Q: What does HSE06 on r²SCAN geometries give for an O atom (bonded to 1 In and 2 Ga; 3.33 Å from the defect) at interstitial H (charge -1; as a hydroxyl; nearest metals Zn at 2.4 Å, Ga at 2.4 Å, Zn at 2.7 Å, In at 3.1 Å and In at 3.3 Å) in amorphous InGaZnO4 (a-InGaZnO4) (remark: such values missed their lab check; a learned potential made the glass; metals trap two of the electrons, and in HSE06 such forms are almost never as stable as charge +1; includes a lasting rearrangement of the glass)?
A: The NQCC C_Q for ¹⁷O is 5.07 MHz.

Task: estimate the r²SCAN on r²SCAN+rVV10 geometries result for a C atom (in a molecule with no bond to the surface; bonded to 2 C and Si) of intact adsorbed SiPh(OMe)3 on amorphous SiO2 with 4.1 OH per nm² (coverage 0.69 per nm²) (remark: one small patch, and a learned potential made the glass; the surface is metastable, as it has a lower form).
Answer: atoms-in-molecules (AIM) charge on C in the ground state -0.68 e, Bader charge of C with the core hole (hole charge included) -1.52 e and core-hole-induced increase in the adsorbate's Bader electron count (overestimates CT) 0.06